Calculated properties

Crystal; Space group; Case; Method; Remark; Strain averaged over the two transverse directions [%]
MgCdS₂; P3m1; -3% [112̄0] uniaxial strain; GGA-PBEsol; -; 1.053
hafnium silicon telluride; P4/nmm; -3% [110] uniaxial strain; PBE+D3(BJ); -; 1.305
SiGe; P6̄m2; -2% [112̄0] uniaxial strain; GGA-PBEsol; -; 0.374
wurtzite beryllium oxide; P6₃mc; -1.6% [0001] uniaxial strain; GGA-PBEsol; -; 0.273
TaNbV₂O₁₀; P4; +0.8% [001] uniaxial strain; GGA-PBEsol; -; -0.156
InGa2P3; P3m1; -2% uniaxial strain along [0001]; GGA-PBEsol; -; 0.451
Pt₄CuAl₁₀; I4/mmm; +1.2% [110] uniaxial strain; GGA-PBE; -; -0.444
HfZr₂NbN₄; R3m; +1.5% [0001] uniaxial strain; GGA-PBEsol; -; -0.467
LuBa₂Cu₃O₆; P4/mmm; +0.8% [001] uniaxial strain; r²SCAN; -; -0.104
SrPbTi₂O₆; I4̄2m; +1% [001] uniaxial strain; GGA-PBE; -; -0.312
tantalum dioxyfluoride; P4/mmm; +1.5% [110] uniaxial strain; GGA-PBEsol; -; -0.519
Nb₂MnCoSb₂; R3m; +3% [112̄0] uniaxial strain; GGA-PBE; -; -0.845
lanthanum scandate; P6₃/mmc; +1% [0001] uniaxial strain; GGA-PBEsol; -; -0.314
InGaAl₂O₆; R3; -0.8% [0001] uniaxial strain; GGA-PBE; -; 0.163
hexagonal GST; P3̄m1; -2% [112̄0] uniaxial strain; rev-vdW-DF2; -; 0.600
WMoS₂Se₂; P3m1; +2% [112̄0] uniaxial strain; PBE+D3(BJ); -; -0.356
MnPtGa; P6₃/mmc; +1% [11̄00] uniaxial strain; GGA-PBEsol; -; -0.378
W₇Mo; P4̄m2; +1% [110] uniaxial strain; r²SCAN; -; -0.325
NbWC; P3m1; -1% [112̄0] uniaxial strain; GGA-PBEsol; -; 0.244
cadmium tin phosphide; R3m; -2.4% [11̄00] uniaxial strain; GGA-PBEsol; -; 0.900
Na₄LiBr₅; I4/mmm; -0.5% [001] uniaxial strain; GGA-PBE; -; 0.114
AuCu₅Sn₆; P3̄m1; -1.5% [0001] uniaxial strain; r²SCAN; -; 0.365
WMoCo₆; P6̄m2; -2% [0001] uniaxial strain; GGA-PBE; -; 0.502
w-BN; P63mc; +3% uniaxial strain along [0001]; GGA-PBEsol; -; -0.152
In2CrO6; P-31m; +3% uniaxial strain along [0001]; GGA-PBEsol; -; -0.850
BaMnPBi; I4/mmm; -4.5% [001] uniaxial strain; GGA-PBE; not the ground state; 1.148
WC-type MoN; P-6m2; +1% uniaxial strain along [1-100]; GGA-PBEsol; -; -0.216
Pb₂SeTe; P4mm; +1% [001] uniaxial strain; r²SCAN; -; -0.111
AuCuSn₂; P3̄m1; -2.4% [0001] uniaxial strain; GGA-PBEsol; -; 0.703
Ga₃Al₂PAs₄; R3m; -2% [0001] uniaxial strain; GGA-PBE; -; 0.391
VMn₃O₈; R3̄m; +1.5% [112̄0] uniaxial strain; PBE+D3(BJ); -; -0.419
GeSe2; I-42d; +4.5% uniaxial strain along [001]; GGA-PBE; -; -2.475